PBEsol gives SrPtH4 (Immm) a directionally averaged hole effective mass (harmonic mean) of 0.422 m₀, a Voigt–Reuss–Hill shear modulus of 20.06 GPa, a VRH Young's modulus of 52.18 GPa, a ν_VRH of 0.301 and a vL (polycrystal) of 3.235 km/s.

PBEsol gives rhombohedral Cs₃TlF₄ (R3m) an electron effective mass m* of 0.61 m₀.

HSE06 gives monoclinic Cs₂Ag₃I₂Br₃ (C2/m) a mean radius of the first coordination shell around the silver site of 3.035 angstrom.

PBEsol gives cubic Pb₂CrWO₆ (Fm-3m) (uniaxial strain ε = +0.8% along [110]) a total magnetic moment per atom of 0.20 μB per atom.